Simulation summary

rev-vdW-DF2 predicts that the band of the twist of CH2 bonded to C and N (mixed with the twist of CH2 bonded to two C; the lower in wavenumber of 2 such; one mode per cell) at the reacting site after the step O-H* + SiMe3(NC4H8) → O-SiMe2(NC4H8)* + CH4 on Q³ α-cristobalite SiO2(101) surface (4.9 SiOH nm⁻²) (supercell cross-section 1.6 nm²) (remark: not checked against measurements; the product may have lower forms) has an infrared band strength per cell for out-of-plane polarisation of 1.0 km/mol.